First-principles data

Zr₄Ir₂N (Fd3̄m, #227) by r²SCAN → bulk elastic modulus 196 GPa
Cu₄AgSn(1 0 0) slab (F4̄3m, #216) by r²SCAN → surface energy per unit area 1.19 J m-2
TiNb₄C₄ (C2/m, #12) by r²SCAN → volume 12.1 Å³ per atom
Y₅BS₄(1 0 1) slab (C2/m, #12) by r²SCAN → surface energy per unit area 0.85 J m-2
MgRuO₄ (P2/c, #13) by r²SCAN → maximum magnetic moment on an individual atom 0.82 μB, net magnetization 0.00 T, energy advantage of parallel spin alignment over the best alternative arrangement -55 meV per magnetic atom
foordite (tin niobate) by r²SCAN → average screening-induced shift of the oxygen 1s level 1.03 eV
Mg(IO₃)₂·H₂O (P2₁/c, #14) by r2SCAN0 → computed electronic band gap 6.41 eV
Zr₅O₂N₅ (C2/m, #12) by r²SCAN → magnetization M 0.00 μB per atom